Calculated properties

formula, symmetry, method, remark, formation energy from the elements [eV atom⁻¹]
ZnSrB2O5, No. 5, r²SCAN+D4, -, -2.64
Zr2SSe3, C2/m, rVV10, -, -1.41
Y-Ir-Al compound YIrAl, No. 189, TM, -, -0.82
WMo3S8, P-6m2, DFT (r2SCAN), doubtful: it includes the strain energy of another functional's geometry, -0.98
BePbS2, Pmc21, hybrid DFT (HSE06), -, -0.74
InSnO2, R-3m, hybrid DFT (HSE06), doubtful: it includes the strain energy of another functional's geometry, -1.21
Mn3V2O8 (manganese orthovanadate), No. 2, DFT (r2SCAN), -, -2.34
MgSnF6 (magnesium hexafluorostannate), No. 149, DFT (PBEsol), -, -2.89
Co3In2Ge, Cmmm, PET-OMat-S (machine-learned potential), -, 0.06
GaAl2AsSb2, P3m1, PET-OMat-S (machine-learned potential), -, -0.20
magnesium mercury selenide (MgHg2Se3), No. 36, DFT (r2SCAN), -, -0.65
NaAuPbSe2, P2/c, MACE-MPA-0 (machine-learned potential), -, -0.59
Cs-K-Au-Bi compound CsK3Au2Bi2, No. 6, SevenNet-l3i5 (machine-learned potential), doubtful: it relaxed to a cell whose proportions differ from the given one's by over 8%, -0.46
Ba-Rh-Zn compound BaRhZn2, No. 160, DFT (r2SCAN), -, -0.38
Ga2Ge2O7, No. 227, DFT (r2SCAN), -, -1.70
elpasolite InNaCs2F6, -, hybrid DFT (HSE06), -, -2.85